{"formula": "Ge2Y3(100) surface", "sg": "P4/mbm, tetragonal", "case": "film thickness 3.8 Å", "xc": "r2SCAN+D3(BJ)", "work function [eV]": 3.06}
{"formula": "C4HfNb5(100) surface", "sg": "C2/m, monoclinic", "case": "film thickness 13.2 Å", "xc": "r2SCAN+SOC", "work function [eV]": 4.24}
{"formula": "LaMg8", "case": "(110)-oriented film, t_film ≈ 14 Å, surface ∥ parent {100}_cubic, outermost Mg → Cd", "xc": "HSE06", "work function [eV]": 3.66}
{"formula": "Ag3Ga2Sc2(110) surface", "sg": "Cmmm, orthorhombic", "case": "film thickness 12.0 Å", "xc": "HLE17", "remark": "doubtful: the differences between the cells may be largely numerical noise or rounding", "work function [eV]": 4.19}
{"formula": "La2PtN2", "sg": "I4/mmm", "case": "(001) surface, 12.6 Å film", "xc": "r²SCAN", "remark": "doubtful", "work function [eV]": 2.34}
{"formula": "PdTa(100) surface", "sg": "P4/nmm, tetragonal", "case": "film thickness 9.8 Å", "xc": "HSE06", "work function [eV]": 3.94}
{"formula": "NbRh", "sg": "Pmma", "case": "(100) surface, 6.8 Å film", "xc": "HSE06", "work function [eV]": 4.50}
{"formula": "SrCd2Ge2", "sg": "I4/mmm", "case": "(100) surface, 8.9 Å film", "xc": "HSE06", "work function [eV]": 3.32}
{"formula": "MgNiP(100) surface", "sg": "P4/nmm, tetragonal", "case": "film thickness 9.4 Å", "xc": "PBEsol", "work function [eV]": 4.21}
{"formula": "Ge4SSe2Te", "case": "P incorporated on the Se sublattice (P_Se) (site 1 of 2) in a sheet, on 1 of 8 sublattice sites", "xc": "r²SCAN", "remark": "doubtful: it relaxed to a cell whose proportions differ from the given one's by over 8%", "work function [eV]": 4.84}
{"formula": "AsCoTi(010) surface", "sg": "Pnma, orthorhombic", "case": "film thickness 7.3 Å", "xc": "MS-B86bl", "work function [eV]": 4.18}
{"formula": "Al5Co4Ru(101) surface", "sg": "P4/mmm, tetragonal", "case": "film thickness 11.2 Å", "xc": "PBEsol", "work function [eV]": 4.18}